DFT results

Formula & System & Method & Remark & Highest filled level relative to the vacuum (on the atom's side) [eV] & Lowest empty level relative to the vacuum (on the atom's side) [eV] \\
\hline
one Ag atom on free-standing pristine monolayer h-BN, at 2% biaxial tension & where it lands, in a periodic sheet of 72 atoms & r2SCAN+rVV10 & - & -4.54 & -3.26 \\
one Au atom on free-standing pristine monolayer GaS & where it lands, in a periodic sheet of 64 atoms & r2SCAN+rVV10 & - & -5.17 & -4.19 \\
single tantalum adatom on suspended monolayer MoSe$_{2}$ (1H polytype) without defects & relaxed adsorbed position, 81 atoms per periodic cell of the sheet & HSE06+rVV10 on r2SCAN+rVV10 geometries & - & -4.69 & -3.74 \\
one Sn atom on an ideal, vacancy-free hexagonal bilayer SiO$_{2}$ film (free-standing) & relaxed adsorbed position, 84 atoms per periodic cell of the sheet & r2SCAN+rVV10 & - & -4.16 & -3.09 \\
one Cr atom on unsupported monolayer h-BN with a four-atom pore (one B and its three neighbours missing) & relaxed adsorbed position, 68 atoms per periodic cell of the sheet & r2SCAN+rVV10 & - & -2.98 & -2.61 \\
isolated Li atom on defective free-standing ML 1T-HfS$_{2}$ (one V_S, upper S sublayer) & as adsorbed, incident from above, supercell with 47 atoms in the sheet & r2SCAN+rVV10 & the spin state depends on the k-mesh & -4.75 & -4.66 \\
single lithium adatom on suspended monolayer MoS$_{2}$ (1H polytype) without defects & relaxed adsorbed position, 81 atoms per periodic cell of the sheet & r2SCAN+rVV10 & the spin state depends on the k-mesh & -3.99 & -3.91 \\
one Bi atom on free-standing monolayer h-BN with a six-atom hole (one ring) whose 6 rim atoms each carry one H & where it lands, in a periodic sheet of 72 atoms & r2SCAN+rVV10 & - & -5.49 & -2.91 \\
single Na atom on free-standing monolayer 1H-MoTe$_{2}$ with one Te of the top layer substituted by O & as adsorbed, incident from above, supercell with 63 atoms in the sheet & r2SCAN+rVV10 & - & -3.98 & -3.57 \\
one Fe atom on a free-standing 1H-WSe$_{2}$ monolayer with a top-bottom Se vacancy pair at the closest possible separation & relaxed adsorbed position, 79 atoms per periodic cell of the sheet & r2SCAN+rVV10 & - & -4.42 & -4.02 \\
single K atom on freestanding InSe monolayer with one Se vacancy in the top Se layer & as adsorbed, incident from above, supercell with 63 atoms in the sheet & HSE06+rVV10 on r2SCAN+rVV10 geometries & - & -4.18 & -3.50 \\
one Ti atom on a free-standing 1H-WSe$_{2}$ monolayer with a top-bottom Se vacancy pair at the closest possible separation & relaxed adsorbed position, 79 atoms per periodic cell of the sheet & HSE06+rVV10 on r2SCAN+rVV10 geometries & - & -5.19 & -3.55 \\